We ran the Bethe-Salpeter equation (on r2SCAN's bands, from G0W0's gap) on RDP (P1, No. 1) (gap: G0W0) and found that its calculated optical gap (first bright exciton, based on the G₀W₀ band gap) is 8.11 eV.